First-principles data

1. clean Ir(111), ordered monolayer of the phosphonic acid C6H2F5O3P (R-PO(OH)2 → RPO3H* + ½ H2, R = pentafluorophenyl), molecular coverage 2.62 nm⁻², 1 per periodic cell: optB88-vdW on rev-vdW-DF2 geometries (remark: this kind of calculation missed its lab check; such changes were mostly too negative; noisy by about 0.05 eV) work function shift ΔΦ on coating -0.64 eV
2. bare monoclinic ZrO2(-111), ordered monolayer of the sulfonic acid C4H10O3S (R-SO3H → RSO3* + H*, R = butyl, H* on a surface anion), 4.51 molecules per nm², 2 per cell: r²SCAN+rVV10 on rev-vdW-DF2 geometries (remark: this kind of calculation missed its lab check; such changes were mostly too negative) work function shift ΔΦ on coating (vacuum-level step, excluding band bending) -0.79 eV
3. 4H-SiC(0001), with one OH on each top Si atom, ordered monolayer of the silanetriol C4H12O3Si (O-H* + R-Si(OH)3 → O-Si(OH)2R* + H2O, R = butyl), 4.88 molecules per nm², 2 per cell: optB88-vdW on rev-vdW-DF2 geometries (remark: this kind of calculation missed its lab check; on the hexagonally stacked one of this polytype's two terraces; such changes were mostly too negative; the silanes aren't cross-linked; the uncoated slab has two close forms, which differ in work function) work function shift ΔΦ on coating (vacuum-level step, excluding band bending) -0.29 eV
4. clean Rh(111), ordered monolayer of the phosphonic acid C2H7O3P (R-PO(OH)2 → RPO3H* + ½ H2, R = ethyl), molecular coverage 4.6 nm⁻², 2 per periodic cell: rev-vdW-DF2 (remark: this kind of calculation missed its lab check; such changes were mostly too negative) work function shift ΔΦ on coating -2.41 eV
5. clean Ni(111), ordered monolayer of the alcohol C8H18O (R-OH → RO* + ½ H2, R = octyl), molecular coverage 4.81 nm⁻², 1 per periodic cell: BEEF-vdW on rev-vdW-DF2 geometries (remark: this kind of calculation missed its lab check; such changes were mostly too negative) work function shift ΔΦ on coating -1.99 eV
6. clean W(110), ordered monolayer of the sulfonic acid C18H38O3S (R-SO3H → RSO3* + ½ H2, R = octadecyl), molecular coverage 3.54 nm⁻², 1 per periodic cell: optB88-vdW on rev-vdW-DF2 geometries (remark: this kind of calculation missed its lab check; such changes were mostly too negative; noisy by about 0.05 eV) work function shift ΔΦ on coating -3.05 eV
7. hydroxylated wurtzite ZnO(0001), with 5.6 bridging OH per nm², ordered monolayer of the aminosilane C10H17NSi (O-H* + R-SiMe2(NMe2) → O-SiMe2R* + HNMe2, R = phenyl), 2.77 molecules per nm², 2 per cell: optB88-vdW on rev-vdW-DF2 geometries (remark: this kind of calculation missed its lab check; the polar slab has an unscreened field; such changes were mostly too negative; includes a rearrangement of the surface) work function shift ΔΦ on coating (vacuum-level step, excluding band bending) 1.18 eV
8. bare Cu(100), ordered monolayer of the thiol C11H25NS (R-SH → RS* + ½ H2, R = 11-aminoundecyl), 3.94 molecules per nm², 1 per cell: r²SCAN+rVV10 on rev-vdW-DF2 geometries (remark: this kind of calculation missed its lab check; without the metal adatoms that real thiolates bind; such changes were mostly too negative) work function shift ΔΦ on coating -2.65 eV
9. clean Ta(110), ordered monolayer of the thiol C7H8S (R-SH → RS* + ½ H2, R = benzyl), molecular coverage 5.21 nm⁻², 2 per periodic cell: r²SCAN+rVV10 on rev-vdW-DF2 geometries (remark: this kind of calculation missed its lab check; such changes were mostly too negative) work function shift ΔΦ on coating -2.34 eV
10. pristine (110) face of RuAl, ordered monolayer of the thiol C6HF5S (R-SH → RS* + ½ H2, R = pentafluorophenyl), molecular coverage 3.99 nm⁻², 2 per periodic cell: BEEF-vdW on rev-vdW-DF2 geometries (remark: this kind of calculation missed its lab check; r2SCAN+rVV10's magnetism here may be an artefact; such changes were mostly too negative; a packing with broken molecules is lower, so the layer may not last) work function shift ΔΦ on coating 0.50 eV
11. bare θ-TaN(0001), ending in Ta, ordered monolayer of the thiol C6H6S (R-SH → RS* + ½ H2, R = phenyl), 3.36 molecules per nm², 1 per cell: r²SCAN+rVV10 on rev-vdW-DF2 geometries (remark: this kind of calculation missed its lab check; such changes were mostly too negative; a ring has leant over, and binds through its carbons) work function shift ΔΦ on coating -2.02 eV
12. clean rutile GeO$_{2}$ (110) surface, ordered monolayer of the amine C6H7N (R-NH2 → RNH2*, R = phenyl), molecular coverage 2.8 nm⁻², 1 per periodic cell: BEEF-vdW on rev-vdW-DF2 geometries (remark: this kind of calculation missed its lab check; sensitive to the slab's thickness; such changes were mostly too negative) work function shift ΔΦ on coating (vacuum-level step, excluding band bending) -2.32 eV
13. bare Ru(10-10), ordered monolayer of the phosphonic acid C12H27O3P (R-PO(OH)2 → RPO3H* + ½ H2, R = dodecyl), 3.49 molecules per nm², 2 per cell: rev-vdW-DF2 (remark: this kind of calculation missed its lab check; such changes were mostly too negative) work function shift ΔΦ on coating -1.27 eV
14. clean monoclinic WO$_{3}$(001), ordered monolayer of the carboxylic acid C12H22O2 (R-COOH → RCOO* + H*, R = undec-10-enyl, H* on a surface anion), molecular coverage 1.84 nm⁻², 1 per periodic cell: r²SCAN+rVV10 on rev-vdW-DF2 geometries (remark: this kind of calculation missed its lab check; such changes were mostly too negative; protons moved, so the layer isn't quite the equation's product) work function shift ΔΦ on coating (vacuum-level step, excluding band bending) -1.28 eV
15. pristine (10-10) face of GaN, ordered monolayer of the phosphonic acid C18H39O3P (R-PO(OH)2 → RPO3H* + H*, R = octadecyl, H* on a surface anion), molecular coverage 3.04 nm⁻², 1 per periodic cell: r²SCAN+rVV10 on rev-vdW-DF2 geometries (remark: this kind of calculation missed its lab check; such changes were mostly too negative; protons moved, so the layer isn't quite the equation's product) work function shift ΔΦ on coating (vacuum-level step, excluding band bending) 0.60 eV
16. bare rutile TiO2(110), ordered monolayer of the sulfonic acid C12H26O3S (R-SO3H → RSO3* + H*, R = dodecyl, H* on a surface anion), 3.49 molecules per nm², 2 per cell: optB88-vdW on rev-vdW-DF2 geometries (remark: this kind of calculation missed its lab check; sensitive to the slab's thickness; such changes were mostly too negative) work function shift ΔΦ on coating (vacuum-level step, excluding band bending) -0.90 eV
17. clean Co(0001), ordered monolayer of the carboxylic acid C12H22O2 (R-COOH → RCOO* + ½ H2, R = undec-10-enyl), molecular coverage 3.81 nm⁻², 1 per periodic cell: BEEF-vdW on rev-vdW-DF2 geometries (remark: this kind of calculation missed its lab check; such changes were mostly too negative) work function shift ΔΦ on coating -0.95 eV
18. clean Pt(111), ordered monolayer of the phosphonic acid C12H27O3P (R-PO(OH)2 → RPO3H* + ½ H2, R = dodecyl), molecular coverage 3.75 nm⁻², 1 per periodic cell: rev-vdW-DF2 (remark: this kind of calculation missed its lab check; such changes were mostly too negative) work function shift ΔΦ on coating -1.80 eV
19. clean Ag(111), ordered monolayer of the carboxylic acid C3H6O2 (R-COOH → RCOO* + ½ H2, R = ethyl), molecular coverage 5.56 nm⁻², 2 per periodic cell: rev-vdW-DF2 (remark: this kind of calculation missed its lab check; such changes were mostly too negative) work function shift ΔΦ on coating -0.27 eV
20. pristine (10-10) face of AlN, ordered monolayer of the alcohol C4H10O (R-OH → RO* + H*, R = butyl, H* on a surface anion), molecular coverage 3.24 nm⁻², 1 per periodic cell: BEEF-vdW on rev-vdW-DF2 geometries (remark: this kind of calculation missed its lab check; such changes were mostly too negative) work function shift ΔΦ on coating (vacuum-level step, excluding band bending) -0.23 eV
21. clean Au(111), ordered monolayer of the phosphonic acid C4H11O3P (R-PO(OH)2 → RPO3* + H2, R = butyl), molecular coverage 3.43 nm⁻², 1 per periodic cell: rev-vdW-DF2 (remark: this kind of calculation missed its lab check; such changes were mostly too negative; without the herringbone reconstruction) work function shift ΔΦ on coating 0.23 eV
22. pristine (100) face of MgO, ordered monolayer of the amine C18H39N (R-NH2 → RNH2*, R = octadecyl), molecular coverage 3.25 nm⁻², 2 per periodic cell: r²SCAN+rVV10 on rev-vdW-DF2 geometries (remark: this kind of calculation missed its lab check; such changes were mostly too negative) work function shift ΔΦ on coating (vacuum-level step, excluding band bending) -1.27 eV
23. clean Pd(111), ordered monolayer of the phosphonic acid C12H27O3P (R-PO(OH)2 → RPO3H* + ½ H2, R = dodecyl), molecular coverage 4.36 nm⁻², 2 per periodic cell: rev-vdW-DF2 (remark: this kind of calculation missed its lab check; r2SCAN+rVV10's magnetism here may be an artefact; such changes were mostly too negative; without spin, though the layer may be magnetic) work function shift ΔΦ on coating -1.62 eV
24. pristine (100) face of ZrN, ordered monolayer of the carboxylic acid C19H38O2 (R-COOH → RCOO* + ½ H2, R = octadecyl), molecular coverage 4.77 nm⁻², 1 per periodic cell: BEEF-vdW on rev-vdW-DF2 geometries (remark: this kind of calculation missed its lab check; such changes were mostly too negative) work function shift ΔΦ on coating 0.27 eV